DFT results

HSE06 gives Fe at the Ga position in alpha-gallium nitride (charge 0, spin 5/2, about C3v symmetry, nucleus: Ga with 4 N at 1.94 to 1.95 Å, 3.18 Å from the atom with the most spin, mean of 3 alike) (remark: the isotropic part lacks core polarization) an isotropic ⁶⁹Ga hyperfine coupling a of 6.21 MHz and an axial ⁶⁹Ga hyperfine coupling b (A∥ = a + 2b) of 0.98 MHz.